Simulation summary

| formula | symmetry | case | method | average DOS within approximately ±0.4 eV of the Fermi level [states/eV per atom] |
|---|---|---|---|---|
| NbRu2NiAl2 intermetallic | Amm2, orthorhombic | - | r2SCAN+SOC | 0.524 |
| LaCu4P3 (lanthanum copper phosphide) | P4/mmm, tetragonal | carbon at the phosphorus position (4-fold site), 1 out of 12 | DFT (PBEsol) | 0.335 |
| Ti3Ni2Si4 (titanium nickel silicide) | C2/m, monoclinic | - | hybrid DFT (HSE06) | 0.338 |
| Co2AlSi2 | P-3m1 | Nb substituting for Co, 1 in 12 | r2SCAN+SOC | 0.291 |